Computed values

B₂PAs (I-42d), (110) face, 6.6 Å thin film; r²SCAN; surface energy γ: 1.81 J/m2
K2VBr6 (Fm-3m), (111) surface, 5.9 Å film; BEEF-vdW (remark: doubtful: it includes the strain energy of another functional's geometry); surface energy γ: 0.11 J/m2
ScTi₂N₂ (Immm), (010) face, 4.1 Å thin film; HSE06 (remark: doubtful: it includes the strain energy of another functional's geometry); surface energy γ: 1.93 J/m2
BaCaPb (P4/nmm), (101) face, 17.8 Å thin film; PBEsol; surface energy γ: 0.80 J/m2
Mg₂FeGa₃ (Cmcm), (010) face, 8.5 Å thin film; PBEsol; surface energy γ: 1.41 J/m2
HfMoN₂ (Pnma), (100) face, 5.4 Å thin film; BLYP (remark: doubtful: it includes the strain energy of another functional's geometry); surface energy γ: 2.16 J/m2
BaTaSe₃ (P6₃/mmc), (10-10) face, 6.1 Å thin film; r²SCAN; surface energy γ: 0.25 J/m2
AuO (P21/c), (110) surface, 7.8 Å film; r²SCAN; surface energy γ: 1.18 J/m2
HfZrMo (I4mm), (100) face, 6.7 Å thin film; MACE-MPA-0 (machine-learned potential) (remark: doubtful: the cells may differ in a second way, such as a distortion that only some of them made, so their differences needn't come from the stated change); surface energy γ: 1.99 J/m2
Zr8CN2 (C2/m), (010) surface, 11.5 Å film; PET-OMAD-S (machine-learned potential); surface energy γ: 1.80 J/m2
Ti₃Pd₃Ge₂Si (P-62m), (10-10) face, 17.0 Å thin film; r²SCAN; surface energy γ: 2.10 J/m2
TiRu3P2 (Pmc21), (010) surface, 13.6 Å film; r²SCAN; surface energy γ: 2.33 J/m2
Cd5HgO6 (C2/m), (010) surface, 5.0 Å film; r²SCAN; surface energy γ: 1.56 J/m2
Pt₅Zn₄Ga (P4/mmm), (101) face, 8.4 Å thin film; PBEsol; surface energy γ: 1.79 J/m2
BaSr₃S₄ (P4/mmm), (110) face, 15.2 Å thin film; PET-MAD-S 1.6+D3(BJ) (machine-learned potential); surface energy γ: 0.52 J/m2
Sc3ZnGa3Ge2 (P-62m), (10-10) surface, 11.8 Å film; HSE06 (remark: doubtful: it includes the strain energy of another functional's geometry); surface energy γ: 1.00 J/m2
Ti2VMo2 (R-3m), (0001) surface, 9.0 Å film; PBEsol; surface energy γ: 2.51 J/m2
NbNi₃ (R-3m), (0001) face, 19.2 Å thin film; r2SCAN+rVV10; surface energy γ: 2.60 J/m2
SrTeO4 (P2/c), (001) surface, 10.6 Å film; MACE-MPA-0 (machine-learned potential); surface energy γ: 0.70 J/m2
Sc₂Fe₃Cu (P6₃/mmc), (10-10) face, 12.5 Å thin film; MACE-MPA-0 (machine-learned potential); surface energy γ: 1.72 J/m2
MgIn8 (I4/mmm), (001) surface, 4.9 Å film; r²SCAN; surface energy γ: 0.44 J/m2
Ca₂Cu₂Ga (Immm), (100) face, 6.3 Å thin film; r²SCAN; surface energy γ: 0.93 J/m2
Co4Pd (R-3m), (11-20) surface, 6.3 Å film; SevenNet-l3i5 (machine-learned potential); surface energy γ: 2.32 J/m2
ZrTiSn (P4/nmm), (101) face, 10.6 Å thin film; HSE06 (remark: doubtful: it includes the strain energy of another functional's geometry); surface energy γ: 2.13 J/m2